The neutral Se self-interstitial (Seᵢ) in ordered Sn₀.₁₂₅Ge₀.₈₇₅Se₀.₈₇₅Te₀.₁₂₅ (space group Pmm2) (32-atom cell, from the pure elements) was studied in PET-OMat-S (machine-learned potential), where its formation energy equals 1.57 eV.
A neutral Pt-on-Sc antisite in ScPt3Al2 (space group P63/mmc) (48-atom cell, from the pure elements) was studied in r2SCAN+rVV10 (remark: doubtful), where its formation energy equals 3.42 eV.
A neutral Ni monovacancy (V_Ni) in CoNi₂ (space group Immm) (27-atom cell, Ni-rich) was studied in PBEsol, where its formation energy equals 1.95 eV.
A neutral Pt-on-In antisite in WPt9In2 (space group P4/mmm) (24-atom cell, from the pure elements) was studied in HSE06 (remark: doubtful: it includes the strain energy of another functional's geometry), where its formation energy equals 2.15 eV.
Within rVV10, a neutral Mo vacancy (next to 6 Se) in WMo3Se7Te (space group Pm) (24-atom cell, from the pure elements) is found to have a formation energy of 4.23 eV.
Within r2SCAN, a neutral Sn monovacancy (V_Sn) in Pd₁₂CuSn₆ (space group R-3) (38-atom cell, from the pure elements) is found to have a formation energy of 2.35 eV.
Within LDA, a neutral O monovacancy (V_O) (next to 4 Mg) in ordered Mg₁.₅Zn₀.₅SnO₃ (space group Pm) (24-atom cell, from the pure elements) (remark: doubtful: it includes the strain energy of another functional's geometry) is found to have a formation energy of 6.09 eV.
Within PET-OMat-S (machine-learned potential), a neutral Pt monovacancy (V_Pt) (next to 10 Ni and 2 Pt) in Pt₃Ni₅ (space group Cmmm) (32-atom cell, Pt-rich) is found to have a formation energy of 1.75 eV.
Within LAK, a neutral Pb-on-S antisite (Pb_S) in MgPbSSe (space group P2/m) (32-atom cell, from the pure elements) (remark: doubtful: it includes the strain energy of another functional's geometry) is found to have a formation energy of 4.14 eV.
Within r2SCAN+rVV10, a neutral Fe-on-Mn antisite in FeMnAl2 (space group P4/mmm) (32-atom cell, from the pure elements) (remark: doubtful: it relaxed to a cell whose proportions differ from the given one's by over 8%) is found to have a formation energy of -0.28 eV.
Within LDA, a neutral Sb-on-Ni antisite (Sb_Ni) (next to 8 Ni and 4 Sb) in Ni₆InSb (space group P4/mmm) (32-atom cell, from the pure elements) (remark: doubtful: it includes the strain energy of another functional's geometry) is found to have a formation energy of 2.33 eV.
The neutral La self-interstitial (Laᵢ) in La₂Ru₃CoGa₄ (space group P-4m2) (30-atom cell, from the pure elements) was studied in HSE06 (remark: doubtful: it includes the strain energy of another functional's geometry), where its formation energy equals 1.05 eV.
Within PBEsol, the neutral Cs self-interstitial (Csᵢ) in Cs₂As₃ (space group Fmmm) (30-atom cell, Cs-rich) is found to have a formation energy of 0.42 eV.
Within HSE06, a neutral Ge monovacancy (V_Ge) (8-fold site) in BaMg₄Ge₃ (space group P4/mmm) (32-atom cell, from the pure elements) (remark: doubtful: it includes the strain energy of another functional's geometry) is found to have a formation energy of 2.47 eV.
A neutral Te monovacancy (V_Te) (site 3 of 4) in ordered Sn₀.₄Ge₀.₆Se₀.₂Te₀.₈ (space group Cm) (30-atom cell, from the pure elements) was studied in rVV10, where its formation energy equals 2.00 eV.
Within r2SCAN, neutral Ag at an interstitial site (Agᵢ) in 6H-perovskite Ba₃LaRu₂O₉ (30-atom cell, from the pure elements) is found to have a formation energy of 2.68 eV.
Within PET-OMat-S (machine-learned potential), a neutral Pd-on-Y antisite in Y2TiPd9 (space group P4/mmm) (24-atom cell, from the pure elements) is found to have a formation energy of 3.46 eV.
A neutral Al-on-Ga antisite (6-fold site) in InGa2Al2N5 (space group I4mm) (50-atom cell, from the pure elements) was studied in LDA (remark: doubtful: it includes the strain energy of another functional's geometry), where its formation energy equals -2.51 eV.
A neutral Zr-on-Ru antisite (Zr_Ru) in ZrRu₂Sn (space group P4/mmm) (32-atom cell, from the pure elements) was studied in r2SCAN+rVV10, where its formation energy equals 2.13 eV.
Within MACE-MPA-0 (machine-learned potential), a neutral O monovacancy (V_O) (next to 1 H and 1 S) in H₂ZnSO₅ (space group C2/c) (36-atom cell, from the pure elements) is found to have a formation energy of 2.95 eV.
Within optB88-vdW, a neutral Ga-on-Se antisite (Ga_Se) (next to 1 Ga and 3 In) in ordered In₁.₅Ga₁.₅Se₄ (space group R-3m) (28-atom cell, from the pure elements) (remark: doubtful: it includes the strain energy of another functional's geometry) is found to have a formation energy of 1.40 eV.
A neutral Se vacancy (site 3 of 4) in Pb5Sn2Se7 (space group Immm) (28-atom cell, from the pure elements) was studied in MACE-MPA-0 (machine-learned potential), where its formation energy equals 1.87 eV.
A neutral Ga monovacancy (V_Ga) (site 1 of 4) in InGa₂AsSb₂ (space group Pm) (24-atom cell, from the pure elements) was studied in HSE06 (remark: doubtful: it includes the strain energy of another functional's geometry), where its formation energy equals 2.41 eV.
Within r2SCAN+rVV10, a neutral Cr monovacancy (V_Cr) in CrPt₆Sb (space group P4/mmm) (32-atom cell, from the pure elements) is found to have a formation energy of 1.65 eV.
Within MACE-MPA-0 (machine-learned potential), a neutral Si monovacancy (V_Si) (site 2 of 3) in Y₂Ir₃AuSi₄ (space group C222) (40-atom cell, from the pure elements) is found to have a formation energy of 2.05 eV.
Within HSE06, a neutral Sn-on-Al antisite (Sn_Al) in Ba₃Al₂Sn₃ (space group P2₁/m) (32-atom cell, from the pure elements) (remark: doubtful: it includes the strain energy of another functional's geometry) is found to have a formation energy of 0.10 eV.
A neutral Y-on-Pd antisite (Y_Pd) (next to 8 Pd and 4 Y) in YPd₆Al (space group P4/mmm) (32-atom cell, from the pure elements) was studied in HSE06 (remark: doubtful: it includes the strain energy of another functional's geometry), where its formation energy equals 0.69 eV.
Within HSE06, neutral K on the Rb site in RbKPdBr<sub>4</sub> (space group Pmmm, No. 47) (supercell size: 28 atoms, reference: pure elements) (remark: doubtful: it includes the strain energy of another functional's geometry) is found to have a formation energy of 0.04 eV.
A neutral vanadium monovacancy (v_V) in VGe₂ (vanadium digermanide) (space group I4/mmm) (27-atom cell, V-rich) was studied in LDA (remark: doubtful: it includes the strain energy of another functional's geometry), where its formation energy equals 2.95 eV.
A neutral Zn-on-Ti antisite (site 2 of 2) in MnZnTi2O6 (space group R3) (40-atom cell, from the pure elements) was studied in PBEsol, where its formation energy equals 4.62 eV.
Within PBEsol, a neutral Te monovacancy (V_Te) in a sheet of ordered NiTe₀.₅Se₁.₅ (36-atom cell, from the pure elements) is found to have a formation energy of 0.31 eV.
Within PBEsol, a neutral Ir-on-Ge antisite (Ir_Ge) (site 3 of 3) in La₂Ir₃RhGe₄ (space group P-4m2) (30-atom cell, from the pure elements) is found to have a formation energy of 2.09 eV.